Relaxed structures from a DFT study of a free-standing (112) film of 8 cation layers cut from tetragonal (P42/nmc) HfO2; indexed on a 3.6 × 3.6 × 5.2 Å cell, at +3% biaxial strain, bare

They can include metastable forms, forms that only their symmetry keeps from distorting, and reference structures, such as a clean host or a free molecule. Many lattices were held, and may come from another functional. Learned potentials proposed many of the starting structures, and made any amorphous part.

A film (16 Hf and 32 O atoms), relaxed in r2SCAN+rVV10:
48
Lattice="5.1933 0 0 0 7.4287 0 0 0 27.5" pbc="T T F"
O 1.059 1.091 7.005
O 4.145 4.792 7.002
O 3.562 1.872 7.564
Hf 2.677 3.699 7.643
O 1.637 5.587 7.561
Hf 2.519 7.416 7.645
Hf 0.025 1.505 8.722
O 0.908 3.324 8.669
Hf 5.171 5.216 8.719
O 4.294 7.038 8.659
O 1.713 0.393 9.416
O 3.483 4.109 9.414
O 4.326 1.56 10.641
O 0.866 5.278 10.64
Hf 2.551 4.264 11.249
Hf 2.64 0.551 11.252
O 1.7 2.445 11.423
O 3.489 6.159 11.422
O 0.928 0.13 12.355
O 4.262 3.844 12.353
Hf 0.005 2.062 12.539
Hf 5.184 5.777 12.536
O 3.522 1.003 13.127
O 1.667 4.715 13.125
O 0.925 2.125 14.375
O 4.264 5.837 14.372
Hf 2.601 1.064 14.963
Hf 2.587 4.778 14.96
O 3.524 2.996 15.147
O 1.665 6.71 15.145
O 4.297 0.681 16.077
O 0.893 4.395 16.076
Hf 5.146 6.29 16.248
Hf 0.042 2.576 16.252
O 1.726 1.561 16.86
O 3.46 5.28 16.858
O 4.303 2.729 18.086
O 0.88 6.445 18.084
Hf 2.615 1.623 18.781
O 1.685 3.514 18.829
Hf 2.568 5.333 18.777
O 3.492 7.23 18.842
O 0.955 1.252 19.938
Hf 5.11 3.14 19.857
O 4.224 4.967 19.935
Hf 0.074 6.851 19.854
O 3.641 2.049 20.498
O 1.534 5.745 20.494

A film (16 Hf and 32 O atoms), relaxed in r2SCAN+rVV10:
48
Lattice="5.1933 0 0 0 7.4287 0 0 0 27.5" pbc="T T F"
O 4.206 4.668 6.977
O 1.381 1.641 7.16
O 3.794 1.948 7.65
Hf 2.66 3.627 7.623
O 1.732 5.705 7.561
Hf 2.581 0.16 7.72
O 4.415 7.15 8.534
Hf 5.179 5.285 8.62
Hf 0.093 1.685 8.95
O 1.065 3.488 8.963
O 3.557 4.128 9.389
O 1.734 0.462 9.464
O 0.771 5.44 10.62
O 4.229 1.567 10.703
Hf 2.397 4.275 11.084
Hf 2.526 0.573 11.379
O 1.554 2.458 11.436
O 3.348 6.172 11.389
O 4.087 3.866 12.3
O 0.792 0.179 12.428
Hf 5.062 5.79 12.47
Hf 5.093 2.147 12.641
O 1.51 4.675 13.047
O 3.428 1.044 13.185
O 4.12 5.826 14.315
O 0.846 2.198 14.453
Hf 2.455 4.723 14.86
Hf 2.486 1.08 15.03
O 1.563 6.691 15.072
O 3.461 3.004 15.2
O 4.2 0.699 16.11
O 0.801 4.413 16.066
Hf 5.022 6.297 16.121
Hf 5.151 2.595 16.416
O 3.319 5.303 16.797
O 1.584 1.431 16.88
O 0.619 6.409 18.037
O 3.991 2.74 18.111
O 1.289 3.382 18.537
Hf 2.26 5.185 18.549
Hf 2.368 1.585 18.88
O 3.132 7.148 18.965
O 3.753 4.921 19.849
Hf 4.966 6.71 19.781
O 0.622 1.165 19.939
Hf 4.887 3.243 19.876
O 0.972 5.228 20.34
O 3.34 2.202 20.523

A film (16 Hf and 32 O atoms), relaxed in r2SCAN+rVV10:
48
Lattice="5.1933 0 0 0 7.4287 0 0 0 26.3" pbc="T T F"
O 1.695 2.165 6.981
O 3.474 5.88 6.988
O 4.251 2.714 7.058
O 0.919 6.427 7.071
Hf 2.373 0.289 7.311
Hf 2.797 4.003 7.309
O 3.929 0.451 8.626
Hf 0.192 2.367 8.643
O 1.25 4.156 8.632
Hf 4.975 6.081 8.656
O 1.361 0.609 9.048
O 3.819 4.312 9.044
O 4.352 2.142 10.408
O 0.836 5.855 10.407
Hf 2.813 0.819 10.614
Hf 2.372 4.53 10.616
O 3.563 6.334 10.74
O 1.63 2.619 10.761
O 1.472 0.345 12.112
O 3.722 4.073 12.11
Hf 5.184 2.615 12.269
Hf 0.001 6.327 12.269
O 4.043 0.82 12.496
O 1.147 4.537 12.498
O 1.441 2.303 13.806
O 3.743 6.017 13.806
Hf 2.589 0.511 14.033
Hf 2.596 4.227 14.035
O 4.061 2.771 14.192
O 1.124 6.484 14.195
O 4.224 0.505 15.552
O 0.961 4.218 15.556
Hf 0.215 2.304 15.688
Hf 4.968 6.02 15.689
O 1.755 0.983 15.894
O 3.429 4.698 15.896
O 3.955 2.52 17.256
O 1.225 6.238 17.258
Hf 2.793 0.754 17.655
O 1.33 2.674 17.674
Hf 2.382 4.468 17.652
O 3.849 6.391 17.674
Hf 4.971 2.834 18.993
Hf 0.205 6.55 18.994
O 1.659 0.41 19.242
O 3.515 4.122 19.239
O 4.296 0.958 19.319
O 0.878 4.672 19.315

A film (16 Hf and 32 O atoms), relaxed in r2SCAN+rVV10:
48
Lattice="5.1933 0 0 0 7.4287 0 0 0 27.4" pbc="T T F"
O 3.081 5.722 7.013
O 1.909 2.115 7.639
O 4.484 2.688 7.619
Hf 2.295 0.064 7.749
O 0.627 6.497 7.676
Hf 2.976 3.936 7.807
Hf 0.415 2.461 9.202
O 1.456 4.269 9.211
O 3.62 7.318 9.233
Hf 0.065 6.087 9.502
O 1.242 0.565 9.596
O 4.032 4.349 9.573
O 4.343 1.924 10.795
Hf 2.844 0.568 11.115
O 1.427 6.023 11.086
O 1.656 2.587 11.168
Hf 2.659 4.388 11.207
O 4.01 6.212 11.447
O 1.498 0.546 12.702
Hf 0.176 2.418 12.687
O 3.772 3.71 12.73
Hf 0.283 6.338 12.911
O 1.25 4.445 13.013
O 4.096 0.793 13.127
O 4.045 5.757 14.313
O 1.256 2.272 14.48
Hf 2.588 4.282 14.691
Hf 2.705 0.788 14.76
O 1.447 6.445 14.762
O 3.735 2.69 15.147
O 4.358 0.446 16.011
O 0.972 4.204 16.087
Hf 5.077 6.009 16.101
Hf 0.19 2.291 16.401
O 3.393 4.964 16.649
O 1.77 0.992 16.685
O 4.024 2.39 17.992
O 0.718 6.085 17.989
O 1.304 2.924 18.343
Hf 2.299 4.755 18.361
Hf 2.442 1.142 18.722
O 3.229 6.721 18.809
O 3.765 4.506 19.714
Hf 5.012 6.288 19.709
O 0.694 0.751 19.816
Hf 4.924 2.83 19.751
O 0.995 4.745 20.189
O 3.398 1.753 20.387

A film (16 Hf and 32 O atoms), relaxed in r2SCAN+rVV10:
48
Lattice="5.1933 0 0 0 7.4287 0 0 0 26.5" pbc="T T F"
O 0.846 1.984 7.026
O 4.342 5.698 7.024
O 3.479 2.607 7.323
O 1.708 6.32 7.323
Hf 2.344 0.816 7.436
Hf 2.843 4.531 7.437
O 3.95 0.42 8.697
O 1.237 4.133 8.698
Hf 5.081 2.405 8.772
Hf 0.104 6.12 8.772
O 1.306 0.753 9.168
O 3.88 4.469 9.169
O 3.551 2.248 10.45
O 1.631 5.962 10.453
Hf 2.772 0.347 10.679
O 0.87 2.748 10.72
Hf 2.411 4.06 10.678
O 4.314 6.465 10.719
O 1.245 0.463 12.189
O 3.936 4.177 12.188
Hf 4.98 2.402 12.378
Hf 0.203 6.115 12.377
O 3.758 0.779 12.56
O 1.423 4.491 12.56
O 1.162 2.352 13.942
O 4.02 6.067 13.941
Hf 2.382 0.729 14.125
Hf 2.8 4.445 14.124
O 3.843 2.669 14.313
O 1.34 6.382 14.313
O 3.464 0.382 15.783
Hf 0.175 2.785 15.823
O 1.717 4.097 15.782
Hf 5.006 6.499 15.823
O 0.954 0.883 16.049
O 4.229 4.598 16.051
O 3.9 2.377 17.332
O 1.28 6.093 17.332
Hf 2.482 0.726 17.729
Hf 2.698 4.44 17.728
O 1.35 2.712 17.802
O 3.83 6.426 17.804
Hf 4.937 2.315 19.064
Hf 0.242 6.03 19.064
O 0.879 0.525 19.176
O 4.301 4.239 19.176
O 3.439 1.148 19.476
O 1.741 4.861 19.474

A film (16 Hf and 32 O atoms), relaxed in r2SCAN+rVV10:
48
Lattice="5.1933 0 0 0 7.4287 0 0 0 26.9" pbc="T T F"
O 2.957 5.81 6.998
O 1.75 2.171 7.522
O 4.342 2.726 7.565
O 0.481 6.534 7.616
Hf 2.122 0.149 7.689
Hf 2.838 3.984 7.72
O 3.466 0.103 9.171
Hf 0.247 2.547 9.16
O 1.41 4.237 9.171
Hf 5.02 6.22 9.423
O 1.053 0.652 9.544
O 3.946 4.432 9.466
O 4.181 2.075 10.78
O 1.154 5.949 10.963
Hf 2.643 0.707 11.062
Hf 2.542 4.458 11.108
O 1.553 2.639 11.247
O 3.765 6.353 11.35
O 4.112 4.133 12.534
O 1.085 0.459 12.6
Hf 5.167 2.326 12.728
Hf 0.071 6.054 12.83
O 3.627 0.965 12.952
O 1.55 4.614 12.997
O 3.735 6.115 14.349
O 1.496 2.414 14.353
Hf 2.349 0.549 14.514
Hf 2.886 4.225 14.528
O 4.22 2.718 14.656
O 1.035 6.441 14.695
O 3.399 0.454 16.208
O 1.833 4.161 16.214
Hf 0.309 2.835 16.251
Hf 4.917 6.552 16.267
O 0.914 0.899 16.483
O 4.312 4.607 16.465
O 3.966 2.412 17.737
O 1.256 6.12 17.74
Hf 2.485 0.795 18.153
O 1.415 2.758 18.238
Hf 2.74 4.504 18.158
O 3.813 6.468 18.232
Hf 4.956 2.353 19.475
Hf 0.27 6.068 19.48
O 0.89 0.569 19.593
O 4.336 4.284 19.595
O 3.448 1.208 19.898
O 1.779 4.926 19.902
